Relaxed structures from a DFT study of these cases:
- a 2-atom Mn cluster on Ru(0001), with a full layer of H in fcc hollows
- a single Mn adatom on Ru(0001), with a full layer of H in fcc hollows
- a 3-atom Mn cluster on Ru(0001), with a full layer of H in fcc hollows
- a 4-atom Mn cluster on Ru(0001), with a full layer of H in fcc hollows
- a 5-atom Mn cluster on Ru(0001), with a full layer of H in fcc hollows
- a 6-atom Mn cluster on Ru(0001), with a full layer of H in fcc hollows

They can include metastable forms and reference structures, such as a clean host or a free molecule. Learned potentials proposed many of the starting structures, and made any amorphous part.

A slab (H16Mn5Ru64, net moment 4.4 μB), relaxed in r2SCAN+rVV10 with the first 32 atoms held:
85
Lattice="10.788 0 0 -5.394 9.3427 0 0 0 25.9" pbc="T T F"
Ru -0.002 1.559 2
Ru 2.695 1.559 2
Ru 5.392 1.559 2
Ru 8.089 1.559 2
Ru -1.35 3.894 2
Ru 1.347 3.894 2
Ru 4.044 3.894 2
Ru 6.741 3.894 2
Ru -2.699 6.23 2
Ru -0.002 6.23 2
Ru 2.695 6.23 2
Ru 5.392 6.23 2
Ru -4.047 8.566 2
Ru -1.35 8.566 2
Ru 1.347 8.566 2
Ru 4.044 8.566 2
Ru 1.347 0.78 4.126
Ru 4.044 0.78 4.126
Ru 6.741 0.78 4.126
Ru 9.438 0.78 4.126
Ru -0.002 3.116 4.126
Ru 2.695 3.116 4.126
Ru 5.392 3.116 4.126
Ru 8.089 3.116 4.126
Ru -1.35 5.452 4.126
Ru 1.347 5.452 4.126
Ru 4.044 5.452 4.126
Ru 6.741 5.452 4.126
Ru -2.699 7.787 4.126
Ru -0.002 7.787 4.126
Ru 2.695 7.787 4.126
Ru 5.392 7.787 4.126
Ru 0 1.558 6.229
Ru 2.691 1.562 6.232
Ru 5.388 1.563 6.229
Ru 8.09 1.551 6.225
Ru -1.343 3.898 6.225
Ru 1.35 3.893 6.217
Ru 4.05 3.894 6.235
Ru 6.735 3.898 6.212
Ru -2.704 6.231 6.23
Ru -0.001 6.228 6.226
Ru 2.699 6.228 6.232
Ru 5.396 6.225 6.235
Ru -4.052 8.568 6.232
Ru -1.352 8.567 6.231
Ru 1.349 8.566 6.226
Ru 4.046 8.564 6.217
Ru 4.025 0.765 8.33
Ru 2.704 3.125 8.335
Ru 8.074 3.125 8.31
Ru 1.375 5.465 8.326
Ru 4.027 5.461 8.338
Ru -2.695 7.811 8.33
Ru -0.01 7.792 8.33
Ru 2.697 7.756 8.326
Ru 5.389 7.776 8.335
Ru 9.43 0.729 8.386
Ru 1.358 0.774 8.407
Ru 6.705 0.769 8.373
Ru 0.039 3.149 8.385
Ru 5.393 3.106 8.403
Ru -1.358 5.489 8.374
Ru 6.749 5.456 8.403
H 9.409 2.354 9.302
H 2.675 0.014 9.414
H 1.412 2.309 9.448
H 4.029 2.377 9.382
H 0.053 4.749 9.403
H 2.699 4.672 9.39
H 5.381 4.68 9.449
H -1.319 7.028 9.384
H 1.353 7.005 9.37
H 4.046 7.006 9.39
H 6.699 7.001 9.382
H -5.339 9.302 9.448
H -0.003 9.307 9.384
H 2.657 9.259 9.403
H 6.249 2.049 9.651
H -2.694 5.243 9.651
Mn 7.988 1.468 10.501
Mn 6.842 3.836 10.541
Mn -1.322 4.027 10.501
Mn -0.086 1.607 10.599
Mn 8.75 2.735 12.511

A slab (H16Mn5Ru64, net moment 3.5 μB), relaxed in r2SCAN+rVV10 with the first 32 atoms held:
85
Lattice="10.788 0 0 -5.394 9.3427 0 0 0 25.9" pbc="T T F"
Ru -0.002 1.559 2
Ru 2.695 1.559 2
Ru 5.392 1.559 2
Ru 8.089 1.559 2
Ru -1.35 3.894 2
Ru 1.347 3.894 2
Ru 4.044 3.894 2
Ru 6.741 3.894 2
Ru -2.699 6.23 2
Ru -0.002 6.23 2
Ru 2.695 6.23 2
Ru 5.392 6.23 2
Ru -4.047 8.566 2
Ru -1.35 8.566 2
Ru 1.347 8.566 2
Ru 4.044 8.566 2
Ru 1.347 0.78 4.126
Ru 4.044 0.78 4.126
Ru 6.741 0.78 4.126
Ru 9.438 0.78 4.126
Ru -0.002 3.116 4.126
Ru 2.695 3.116 4.126
Ru 5.392 3.116 4.126
Ru 8.089 3.116 4.126
Ru -1.35 5.452 4.126
Ru 1.347 5.452 4.126
Ru 4.044 5.452 4.126
Ru 6.741 5.452 4.126
Ru -2.699 7.787 4.126
Ru -0.002 7.787 4.126
Ru 2.695 7.787 4.126
Ru 5.392 7.787 4.126
Ru -0.006 1.559 6.223
Ru 2.7 1.557 6.221
Ru 5.39 1.557 6.232
Ru 8.086 1.558 6.236
Ru -1.353 3.898 6.223
Ru 1.347 3.9 6.22
Ru 4.042 3.897 6.231
Ru 6.74 3.9 6.227
Ru -2.699 6.234 6.24
Ru 0.002 6.224 6.23
Ru 2.692 6.226 6.232
Ru 5.388 6.227 6.245
Ru -4.049 8.561 6.22
Ru -1.348 8.565 6.22
Ru 1.346 8.562 6.225
Ru 4.04 8.562 6.238
Ru 1.324 0.773 8.298
Ru 9.445 0.785 8.346
Ru -0.024 3.096 8.326
Ru 2.693 3.061 8.341
Ru 8.111 3.127 8.333
Ru -1.38 5.428 8.33
Ru 6.761 5.458 8.339
Ru 0.006 7.798 8.339
Ru 2.69 7.813 8.342
Ru 5.402 7.8 8.347
Ru 4.016 0.772 8.363
Ru 6.729 0.768 8.355
Ru 5.414 3.103 8.361
Ru 1.353 5.444 8.416
Ru 4.029 5.456 8.408
Ru -2.701 7.802 8.357
H 0.055 0.034 9.4
H 8.068 0.001 9.389
H -1.308 2.339 9.401
H 6.793 2.303 9.415
H -2.697 4.679 9.411
H -0.022 4.721 9.435
H 5.409 4.741 9.418
H -4.024 7.044 9.39
H -1.348 6.99 9.402
H 1.293 7.035 9.396
H 4.068 7.029 9.377
H 2.675 5.175 9.683
Mn 1.323 3.751 10.443
Mn 4.033 3.822 10.45
Mn 2.482 1.385 10.489
Mn 5.37 1.531 10.517
Mn -1.231 8.575 10.489
H 5.449 0.017 11.422
H -2.533 9.288 11.43
H 1.538 2.472 11.601
H 4.725 2.738 11.67

A slab (H16Mn5Ru64, net moment 3.7 μB), relaxed in RPBE with the first 32 atoms held:
85
Lattice="10.788 0 0 -5.394 9.3427 0 0 0 25.9" pbc="T T F"
Ru -0.002 1.559 2
Ru 2.695 1.559 2
Ru 5.392 1.559 2
Ru 8.089 1.559 2
Ru -1.35 3.894 2
Ru 1.347 3.894 2
Ru 4.044 3.894 2
Ru 6.741 3.894 2
Ru -2.699 6.23 2
Ru -0.002 6.23 2
Ru 2.695 6.23 2
Ru 5.392 6.23 2
Ru -4.047 8.566 2
Ru -1.35 8.566 2
Ru 1.347 8.566 2
Ru 4.044 8.566 2
Ru 1.347 0.78 4.126
Ru 4.044 0.78 4.126
Ru 6.741 0.78 4.126
Ru 9.438 0.78 4.126
Ru -0.002 3.116 4.126
Ru 2.695 3.116 4.126
Ru 5.392 3.116 4.126
Ru 8.089 3.116 4.126
Ru -1.35 5.452 4.126
Ru 1.347 5.452 4.126
Ru 4.044 5.452 4.126
Ru 6.741 5.452 4.126
Ru -2.699 7.787 4.126
Ru -0.002 7.787 4.126
Ru 2.695 7.787 4.126
Ru 5.392 7.787 4.126
Ru -4.049 8.562 6.247
Ru -0.007 1.559 6.282
Ru 2.703 1.562 6.27
Ru 5.393 1.563 6.287
Ru 8.096 1.552 6.289
Ru -1.352 3.893 6.282
Ru 1.347 3.893 6.281
Ru 4.045 3.891 6.256
Ru 6.739 3.897 6.281
Ru -2.705 6.235 6.284
Ru 0.001 6.232 6.275
Ru 2.689 6.23 6.275
Ru 5.4 6.226 6.266
Ru -1.358 8.564 6.292
Ru 1.349 8.566 6.261
Ru 4.037 8.572 6.291
Ru 1.353 0.799 8.403
Ru 4.07 0.771 8.424
Ru 6.737 0.782 8.424
Ru -0.022 3.123 8.414
Ru 8.111 3.113 8.418
Ru -1.341 5.445 8.415
Ru 4.054 5.446 8.391
Ru -0.009 7.794 8.421
Ru 5.416 7.795 8.403
Ru 2.697 3.124 8.485
Ru 5.403 3.117 8.479
Ru 1.329 5.431 8.51
Ru 6.751 5.436 8.547
Ru -2.707 7.793 8.499
Ru 2.648 7.81 8.483
Ru 9.481 0.784 8.619
H 4.027 6.992 9.425
H 5.387 -0.001 9.498
H 1.368 2.271 9.488
H 6.741 2.308 9.485
H 9.406 2.376 9.514
H -2.661 4.668 9.493
H -0.025 4.697 9.505
H -1.347 7.036 9.486
H 2.72 0.008 9.551
H 8.032 0.036 9.567
H 4.045 2.305 9.566
H 1.264 6.966 9.569
H -3.666 6.755 9.748
H 2.187 4.341 9.802
H 5.91 4.428 9.832
H 10.112 0.669 10.273
Mn -4.322 8.821 10.548
Mn 4.075 3.995 10.604
Mn 2.669 6.109 10.68
Mn 5.393 6.207 10.695
Mn 3.969 8.402 10.736

A slab (H16Mn5Ru64, net moment 3.6 μB), relaxed in PBEsol with the first 32 atoms held:
85
Lattice="10.788 0 0 -5.394 9.3427 0 0 0 25.9" pbc="T T F"
Ru -0.002 1.559 2
Ru 2.695 1.559 2
Ru 5.392 1.559 2
Ru 8.089 1.559 2
Ru -1.35 3.894 2
Ru 1.347 3.894 2
Ru 4.044 3.894 2
Ru 6.741 3.894 2
Ru -2.699 6.23 2
Ru -0.002 6.23 2
Ru 2.695 6.23 2
Ru 5.392 6.23 2
Ru -4.047 8.566 2
Ru -1.35 8.566 2
Ru 1.347 8.566 2
Ru 4.044 8.566 2
Ru 1.347 0.78 4.126
Ru 4.044 0.78 4.126
Ru 6.741 0.78 4.126
Ru 9.438 0.78 4.126
Ru -0.002 3.116 4.126
Ru 2.695 3.116 4.126
Ru 5.392 3.116 4.126
Ru 8.089 3.116 4.126
Ru -1.35 5.452 4.126
Ru 1.347 5.452 4.126
Ru 4.044 5.452 4.126
Ru 6.741 5.452 4.126
Ru -2.699 7.787 4.126
Ru -0.002 7.787 4.126
Ru 2.695 7.787 4.126
Ru 5.392 7.787 4.126
Ru -0.001 1.558 6.229
Ru 2.698 1.558 6.239
Ru 5.39 1.562 6.234
Ru 8.089 1.554 6.224
Ru -1.35 3.892 6.226
Ru 1.349 3.892 6.231
Ru 4.044 3.883 6.202
Ru 6.739 3.895 6.234
Ru -2.699 6.233 6.227
Ru 0.001 6.232 6.224
Ru 2.685 6.234 6.218
Ru 5.403 6.223 6.204
Ru -4.042 8.569 6.198
Ru -1.358 8.567 6.236
Ru 1.345 8.568 6.209
Ru 4.036 8.573 6.219
Ru 4.068 0.77 8.334
Ru 6.731 0.778 8.326
Ru -0.022 3.127 8.319
Ru 8.113 3.107 8.318
Ru -1.338 5.438 8.316
Ru 4.056 5.438 8.281
Ru -0.005 7.798 8.325
Ru 5.421 7.781 8.281
Ru 1.337 0.79 8.375
Ru 9.45 0.784 8.406
Ru 2.691 3.126 8.378
Ru 5.404 3.115 8.378
Ru 1.332 5.433 8.393
Ru 6.765 5.437 8.401
Ru -2.69 7.779 8.375
Ru 2.647 7.818 8.366
H 4.023 6.987 9.283
H 2.727 0.025 9.433
H 5.398 0 9.388
H 1.388 2.312 9.378
H 4.045 2.328 9.447
H 6.74 2.317 9.363
H 9.413 2.335 9.386
H -2.665 4.655 9.368
H -0.02 4.69 9.386
H -1.339 7.022 9.364
H 1.277 6.98 9.442
H 8.104 0.056 9.454
H -0.101 0.56 9.738
H 2.202 4.388 9.705
H 5.877 4.402 9.706
H -3.649 6.739 9.688
Mn 4.054 4.092 10.372
Mn 2.745 6.167 10.439
Mn 5.379 6.175 10.428
Mn 4.163 8.423 10.438
Mn -4.193 8.556 10.351

A slab (H16Mn5Ru64, net moment 4.7 μB), relaxed in RPBE with the first 32 atoms held:
85
Lattice="10.788 0 0 -5.394 9.3427 0 0 0 25.9" pbc="T T F"
Ru -0.002 1.559 2
Ru 2.695 1.559 2
Ru 5.392 1.559 2
Ru 8.089 1.559 2
Ru -1.35 3.894 2
Ru 1.347 3.894 2
Ru 4.044 3.894 2
Ru 6.741 3.894 2
Ru -2.699 6.23 2
Ru -0.002 6.23 2
Ru 2.695 6.23 2
Ru 5.392 6.23 2
Ru -4.047 8.566 2
Ru -1.35 8.566 2
Ru 1.347 8.566 2
Ru 4.044 8.566 2
Ru 1.347 0.78 4.126
Ru 4.044 0.78 4.126
Ru 6.741 0.78 4.126
Ru 9.438 0.78 4.126
Ru -0.002 3.116 4.126
Ru 2.695 3.116 4.126
Ru 5.392 3.116 4.126
Ru 8.089 3.116 4.126
Ru -1.35 5.452 4.126
Ru 1.347 5.452 4.126
Ru 4.044 5.452 4.126
Ru 6.741 5.452 4.126
Ru -2.699 7.787 4.126
Ru -0.002 7.787 4.126
Ru 2.695 7.787 4.126
Ru 5.392 7.787 4.126
Ru -0.001 1.559 6.278
Ru 2.691 1.56 6.279
Ru 5.391 1.562 6.28
Ru 8.09 1.553 6.274
Ru -1.345 3.896 6.274
Ru 1.347 3.893 6.263
Ru 4.049 3.892 6.284
Ru 6.736 3.897 6.258
Ru -2.702 6.23 6.28
Ru -0.004 6.227 6.275
Ru 2.698 6.229 6.285
Ru 5.397 6.226 6.285
Ru -4.051 8.569 6.279
Ru -1.352 8.567 6.278
Ru 1.348 8.569 6.275
Ru 4.045 8.566 6.264
Ru 4.027 0.767 8.417
Ru 2.701 3.122 8.424
Ru 8.074 3.125 8.393
Ru 1.366 5.462 8.419
Ru 4.032 5.459 8.43
Ru -2.695 7.808 8.417
Ru -0.01 7.792 8.417
Ru 2.696 7.766 8.419
Ru 5.39 7.779 8.424
Ru 9.43 0.728 8.49
Ru 1.354 0.776 8.513
Ru 6.71 0.77 8.487
Ru 0.039 3.149 8.49
Ru 5.395 3.109 8.51
Ru -1.357 5.484 8.487
Ru 6.748 5.453 8.511
H 9.409 2.354 9.429
H 2.679 0.011 9.519
H 4.024 2.374 9.492
H 2.7 4.673 9.49
H -1.319 7.037 9.495
H 1.352 7.006 9.475
H 4.046 7.004 9.491
H 6.699 7.008 9.492
H -0.01 9.303 9.495
H 1.416 2.303 9.584
H 0.051 4.743 9.559
H 5.383 4.679 9.584
H -5.331 9.302 9.584
H 2.661 9.264 9.559
H 6.244 2.044 9.808
H -2.693 5.25 9.808
Mn 8.011 1.518 10.615
Mn -1.354 3.982 10.616
Mn -0.112 1.622 10.728
Mn 6.87 3.82 10.653
Mn 8.765 2.726 12.608

A slab (H16Mn5Ru64, net moment 6 μB), relaxed in PBEsol with the first 32 atoms held:
85
Lattice="10.788 0 0 -5.394 9.3427 0 0 0 25.9" pbc="T T F"
Ru -0.002 1.559 2
Ru 2.695 1.559 2
Ru 5.392 1.559 2
Ru 8.089 1.559 2
Ru -1.35 3.894 2
Ru 1.347 3.894 2
Ru 4.044 3.894 2
Ru 6.741 3.894 2
Ru -2.699 6.23 2
Ru -0.002 6.23 2
Ru 2.695 6.23 2
Ru 5.392 6.23 2
Ru -4.047 8.566 2
Ru -1.35 8.566 2
Ru 1.347 8.566 2
Ru 4.044 8.566 2
Ru 1.347 0.78 4.126
Ru 4.044 0.78 4.126
Ru 6.741 0.78 4.126
Ru 9.438 0.78 4.126
Ru -0.002 3.116 4.126
Ru 2.695 3.116 4.126
Ru 5.392 3.116 4.126
Ru 8.089 3.116 4.126
Ru -1.35 5.452 4.126
Ru 1.347 5.452 4.126
Ru 4.044 5.452 4.126
Ru 6.741 5.452 4.126
Ru -2.699 7.787 4.126
Ru -0.002 7.787 4.126
Ru 2.695 7.787 4.126
Ru 5.392 7.787 4.126
Ru 8.088 1.546 6.207
Ru 0 1.558 6.229
Ru 2.693 1.56 6.226
Ru 5.391 1.559 6.234
Ru -1.34 3.902 6.207
Ru 1.352 3.898 6.209
Ru 4.048 3.893 6.231
Ru 6.726 3.903 6.197
Ru -2.7 6.231 6.234
Ru -0.002 6.228 6.226
Ru 2.694 6.231 6.237
Ru 5.396 6.227 6.231
Ru -4.049 8.567 6.226
Ru -1.352 8.567 6.223
Ru 1.349 8.567 6.226
Ru 4.043 8.559 6.209
Ru 4.032 0.765 8.322
Ru 2.701 3.126 8.325
Ru 8.058 3.134 8.251
Ru 1.365 5.459 8.326
Ru 4.028 5.461 8.335
Ru -2.691 7.805 8.322
Ru -0.008 7.791 8.322
Ru 2.698 7.768 8.326
Ru 5.387 7.778 8.325
Ru 9.434 0.719 8.362
Ru 1.354 0.776 8.395
Ru 6.714 0.771 8.383
Ru 0.05 3.15 8.362
Ru 5.393 3.11 8.38
Ru -1.355 5.479 8.383
Ru 6.746 5.454 8.38
H 9.424 2.345 9.256
H 2.681 0.01 9.394
H 4.034 2.358 9.363
H 2.701 4.674 9.38
H 5.378 4.681 9.444
H -1.332 7.03 9.378
H 1.343 7.011 9.36
H 4.046 7.003 9.38
H 6.718 7.006 9.363
H -0.011 9.318 9.378
H 1.42 2.289 9.454
H -0.018 4.721 9.47
H -5.317 9.305 9.454
H 2.646 9.334 9.47
H 6.298 2.057 9.719
H -2.677 5.197 9.719
Mn 8.084 1.693 10.34
Mn -1.469 3.832 10.34
Mn 6.885 3.811 10.414
Mn -0.146 1.642 10.5
Mn 8.727 2.748 12.288

A slab (H16Mn6Ru64), relaxed in r2SCAN+rVV10 with the first 32 atoms held:
86
Lattice="10.788 0 0 -5.394 9.3427 0 0 0 25.9" pbc="T T F"
Ru -0.002 1.559 2
Ru 2.695 1.559 2
Ru 5.392 1.559 2
Ru 8.089 1.559 2
Ru -1.35 3.894 2
Ru 1.347 3.894 2
Ru 4.044 3.894 2
Ru 6.741 3.894 2
Ru -2.699 6.23 2
Ru -0.002 6.23 2
Ru 2.695 6.23 2
Ru 5.392 6.23 2
Ru -4.047 8.566 2
Ru -1.35 8.566 2
Ru 1.347 8.566 2
Ru 4.044 8.566 2
Ru 1.347 0.78 4.126
Ru 4.044 0.78 4.126
Ru 6.741 0.78 4.126
Ru 9.438 0.78 4.126
Ru -0.002 3.116 4.126
Ru 2.695 3.116 4.126
Ru 5.392 3.116 4.126
Ru 8.089 3.116 4.126
Ru -1.35 5.452 4.126
Ru 1.347 5.452 4.126
Ru 4.044 5.452 4.126
Ru 6.741 5.452 4.126
Ru -2.699 7.787 4.126
Ru -0.002 7.787 4.126
Ru 2.695 7.787 4.126
Ru 5.392 7.787 4.126
Ru 0.009 1.55 6.213
Ru 2.699 1.56 6.239
Ru 5.396 1.556 6.226
Ru 8.084 1.557 6.235
Ru -1.35 3.897 6.241
Ru 1.357 3.894 6.216
Ru 4.043 3.894 6.239
Ru 6.741 3.891 6.222
Ru -2.699 6.229 6.217
Ru 0.007 6.229 6.234
Ru 2.705 6.229 6.218
Ru 5.392 6.232 6.237
Ru -4.046 8.567 6.239
Ru -1.347 8.563 6.23
Ru 1.351 8.561 6.234
Ru 4.049 8.559 6.212
Ru 4.066 0.766 8.319
Ru 9.454 0.771 8.284
Ru 0.022 3.097 8.303
Ru 5.39 3.118 8.321
Ru 4.071 5.443 8.328
Ru 6.731 5.453 8.322
Ru -2.691 7.777 8.315
Ru 1.356 0.775 8.412
Ru 6.732 0.763 8.391
Ru 2.71 3.099 8.391
Ru 8.055 3.134 8.393
Ru -1.383 5.464 8.379
Ru 1.386 5.452 8.352
Ru -0.014 7.795 8.372
Ru 2.714 7.795 8.361
Ru 5.41 7.785 8.373
H 9.425 2.325 9.313
H -0.012 4.657 9.298
H 6.667 2.315 9.429
H 4.059 2.35 9.376
H 2.773 4.667 9.426
H 5.394 4.678 9.381
H 8.048 4.714 9.431
H 1.384 7.031 9.396
H 4.055 6.966 9.434
H 6.727 6.989 9.375
H -1.36 7.082 9.427
H -2.679 9.33 9.357
H -0.01 9.331 9.408
H 1.801 2.066 9.643
H -4.938 9.109 9.626
H 2.246 9.072 9.6
Mn 4.061 8.602 10.533
Mn 8.043 1.449 10.578
Mn 0.015 1.555 10.557
Mn -1.385 3.856 10.622
Mn 1.405 3.862 10.579
Mn 0.023 6.205 10.582

A slab (H16Mn6Ru64, net moment 1.3 μB), relaxed in r2SCAN+rVV10 with the first 32 atoms held:
86
Lattice="10.788 0 0 -5.394 9.3427 0 0 0 25.9" pbc="T T F"
Ru -0.002 1.559 2
Ru 2.695 1.559 2
Ru 5.392 1.559 2
Ru 8.089 1.559 2
Ru -1.35 3.894 2
Ru 1.347 3.894 2
Ru 4.044 3.894 2
Ru 6.741 3.894 2
Ru -2.699 6.23 2
Ru -0.002 6.23 2
Ru 2.695 6.23 2
Ru 5.392 6.23 2
Ru -4.047 8.566 2
Ru -1.35 8.566 2
Ru 1.347 8.566 2
Ru 4.044 8.566 2
Ru 1.347 0.78 4.126
Ru 4.044 0.78 4.126
Ru 6.741 0.78 4.126
Ru 9.438 0.78 4.126
Ru -0.002 3.116 4.126
Ru 2.695 3.116 4.126
Ru 5.392 3.116 4.126
Ru 8.089 3.116 4.126
Ru -1.35 5.452 4.126
Ru 1.347 5.452 4.126
Ru 4.044 5.452 4.126
Ru 6.741 5.452 4.126
Ru -2.699 7.787 4.126
Ru -0.002 7.787 4.126
Ru 2.695 7.787 4.126
Ru 5.392 7.787 4.126
Ru 8.082 1.549 6.226
Ru 0.012 1.551 6.224
Ru 2.697 1.563 6.235
Ru 5.396 1.56 6.235
Ru -1.346 3.906 6.226
Ru 1.355 3.896 6.21
Ru 4.045 3.896 6.243
Ru 6.738 3.896 6.211
Ru -2.697 6.226 6.235
Ru 0.005 6.225 6.235
Ru 2.7 6.228 6.242
Ru 5.391 6.228 6.243
Ru -4.05 8.562 6.235
Ru -1.347 8.564 6.242
Ru 1.354 8.563 6.235
Ru 4.047 8.557 6.21
Ru 4.046 0.753 8.318
Ru 9.444 0.771 8.288
Ru 0.009 3.116 8.288
Ru 8.087 3.117 8.29
Ru 4.048 5.449 8.329
Ru -2.674 7.799 8.318
Ru -0.017 7.796 8.319
Ru 1.356 0.775 8.419
Ru 6.742 0.775 8.425
Ru 2.693 3.103 8.377
Ru 5.403 3.104 8.373
Ru 1.34 5.45 8.377
Ru 6.757 5.449 8.374
Ru -1.345 5.453 8.424
Ru 2.694 7.794 8.377
Ru 5.402 7.796 8.378
H -1.349 2.337 9.343
H 4.045 2.39 9.374
H 2.73 4.694 9.434
H 5.36 4.692 9.434
H -1.347 7.032 9.375
H 1.393 6.982 9.375
H 4.042 6.968 9.434
H 6.696 6.981 9.374
H -2.676 9.332 9.379
H -0.021 9.331 9.375
H 6.281 2.044 9.634
H 1.806 2.052 9.634
H -2.676 5.218 9.633
H -0.013 5.216 9.635
H -4.919 9.088 9.634
H 2.22 9.082 9.635
Mn 1.313 3.871 10.526
Mn 6.785 3.869 10.518
Mn 4.048 8.607 10.526
Mn 0.015 1.549 10.579
Mn 8.083 1.548 10.579
Mn -1.344 3.905 10.579

A slab (H16Mn6Ru64, net moment 1.3 μB), relaxed in r2SCAN+rVV10 with the first 32 atoms held:
86
Lattice="10.788 0 0 -5.394 9.3427 0 0 0 25.9" pbc="T T F"
Ru -0.002 1.559 2
Ru 2.695 1.559 2
Ru 5.392 1.559 2
Ru 8.089 1.559 2
Ru -1.35 3.894 2
Ru 1.347 3.894 2
Ru 4.044 3.894 2
Ru 6.741 3.894 2
Ru -2.699 6.23 2
Ru -0.002 6.23 2
Ru 2.695 6.23 2
Ru 5.392 6.23 2
Ru -4.047 8.566 2
Ru -1.35 8.566 2
Ru 1.347 8.566 2
Ru 4.044 8.566 2
Ru 1.347 0.78 4.126
Ru 4.044 0.78 4.126
Ru 6.741 0.78 4.126
Ru 9.438 0.78 4.126
Ru -0.002 3.116 4.126
Ru 2.695 3.116 4.126
Ru 5.392 3.116 4.126
Ru 8.089 3.116 4.126
Ru -1.35 5.452 4.126
Ru 1.347 5.452 4.126
Ru 4.044 5.452 4.126
Ru 6.741 5.452 4.126
Ru -2.699 7.787 4.126
Ru -0.002 7.787 4.126
Ru 2.695 7.787 4.126
Ru 5.392 7.787 4.126
Ru -0.001 1.556 6.243
Ru 2.695 1.553 6.237
Ru 5.398 1.551 6.229
Ru 8.096 1.562 6.24
Ru -1.347 3.885 6.216
Ru 1.343 3.89 6.237
Ru 4.046 3.891 6.236
Ru 6.748 3.889 6.233
Ru -2.701 6.224 6.223
Ru 0.009 6.232 6.226
Ru 2.696 6.235 6.23
Ru 5.394 6.231 6.233
Ru -4.05 8.57 6.216
Ru -1.339 8.57 6.226
Ru 1.353 8.566 6.219
Ru 4.051 8.567 6.24
Ru 6.76 0.782 8.326
Ru 9.423 0.766 8.334
Ru 2.72 3.126 8.315
Ru 5.376 3.105 8.319
Ru -1.345 5.44 8.294
Ru 4.03 5.434 8.318
Ru -2.703 7.787 8.293
Ru 2.711 7.798 8.327
Ru 1.365 0.77 8.388
Ru 4.043 0.794 8.393
Ru 0.003 3.128 8.389
Ru 8.082 3.117 8.387
Ru 1.362 5.436 8.387
Ru 6.713 5.429 8.374
Ru 0.05 7.81 8.37
Ru 5.397 7.772 8.381
H -1.325 7.02 9.344
H 8.092 0.001 9.395
H 10.775 0.018 9.44
H 5.425 0.069 9.426
H 1.293 2.302 9.375
H 4.078 2.342 9.386
H 6.76 2.312 9.371
H 9.448 2.314 9.442
H 5.341 4.637 9.358
H 2.719 4.695 9.386
H 1.425 6.998 9.425
H 4.036 7.034 9.368
H 2.702 0.562 9.633
H 0.48 4.388 9.631
H 7.602 4.393 9.626
H 6.262 6.711 9.623
Mn -2.74 6.201 10.412
Mn -1.382 3.991 10.549
Mn -3.973 8.481 10.542
Mn 0.056 6.172 10.571
Mn -1.366 8.63 10.575
Mn -1.676 6.79 12.493

A slab (H16Mn6Ru64, net moment 1.3 μB), relaxed in r2SCAN+rVV10 with the first 32 atoms held:
86
Lattice="10.788 0 0 -5.394 9.3427 0 0 0 25.9" pbc="T T F"
Ru -0.002 1.559 2
Ru 2.695 1.559 2
Ru 5.392 1.559 2
Ru 8.089 1.559 2
Ru -1.35 3.894 2
Ru 1.347 3.894 2
Ru 4.044 3.894 2
Ru 6.741 3.894 2
Ru -2.699 6.23 2
Ru -0.002 6.23 2
Ru 2.695 6.23 2
Ru 5.392 6.23 2
Ru -4.047 8.566 2
Ru -1.35 8.566 2
Ru 1.347 8.566 2
Ru 4.044 8.566 2
Ru 1.347 0.78 4.126
Ru 4.044 0.78 4.126
Ru 6.741 0.78 4.126
Ru 9.438 0.78 4.126
Ru -0.002 3.116 4.126
Ru 2.695 3.116 4.126
Ru 5.392 3.116 4.126
Ru 8.089 3.116 4.126
Ru -1.35 5.452 4.126
Ru 1.347 5.452 4.126
Ru 4.044 5.452 4.126
Ru 6.741 5.452 4.126
Ru -2.699 7.787 4.126
Ru -0.002 7.787 4.126
Ru 2.695 7.787 4.126
Ru 5.392 7.787 4.126
Ru 0.001 1.557 6.239
Ru 2.696 1.557 6.22
Ru 5.391 1.556 6.229
Ru 8.09 1.56 6.228
Ru -1.349 3.893 6.235
Ru 1.344 3.885 6.213
Ru 4.044 3.893 6.232
Ru 6.74 3.895 6.23
Ru -2.695 6.234 6.234
Ru -0.011 6.229 6.219
Ru 2.707 6.228 6.229
Ru 5.396 6.23 6.222
Ru -4.053 8.566 6.233
Ru -1.349 8.564 6.215
Ru 1.346 8.573 6.233
Ru 4.05 8.57 6.213
Ru 1.376 0.762 8.328
Ru 4.018 0.764 8.325
Ru 8.07 3.127 8.32
Ru 1.341 5.44 8.303
Ru 6.761 5.449 8.326
Ru -2.708 7.801 8.331
Ru 2.706 7.788 8.31
Ru 6.758 0.8 8.401
Ru 9.419 0.779 8.384
Ru -0.018 3.125 8.401
Ru 2.683 3.074 8.365
Ru 5.413 3.114 8.386
Ru -1.348 5.436 8.416
Ru 4.08 5.489 8.405
Ru -0.043 7.799 8.377
Ru 5.396 7.779 8.39
H 2.685 4.691 9.324
H 1.355 7.015 9.318
H 0.03 0.022 9.417
H 5.369 0.061 9.417
H -1.281 2.298 9.391
H 1.298 2.298 9.431
H 4.107 2.282 9.407
H 6.672 2.34 9.423
H 5.489 4.594 9.437
H -2.709 4.717 9.391
H -4.035 7.031 9.38
H -1.41 6.979 9.44
H -2.691 9.34 9.411
H 8.09 0.624 9.658
H -0.512 4.416 9.69
H 4.521 6.765 9.659
Mn 4.015 8.556 10.532
Mn 1.276 3.9 10.576
Mn 4.001 3.868 10.585
Mn 0.039 6.224 10.579
Mn 2.745 6.257 10.632
Mn 1.394 8.64 10.563
